DFT results

Task: estimate the HSE06 ΔSCF on r2SCAN+rVV10 geometries result for a surface Hf atom (bonded to 6 O, and to F of the adsorbate; 2.7 Å below the adsorbate-free surface's top heavy atom; one of 2 alike) beside reacted hexafluorobutadiene (split into F (on Hf) and C4F5 (on O)) on hydroxylated monoclinic (-111) HfO2 with surface densities of 2.3 × 10¹⁴ cm⁻² terminal OH, 2.3 × 10¹⁴ cm⁻² bridging OH and 2.3 × 10¹⁴ cm⁻² H2O (adsorbed at an areal density of 0.76/nm²) (remark: its lab check passed, but had no case like this; its calibration, in a metal, may not carry over; other products may be lower; less sure for a transition metal in a compound).
Answer: Hf 4f7/2 binding energy (referenced to the vacuum level of the adsorbate-free surface, calibrated to one measured line) 20.95 eV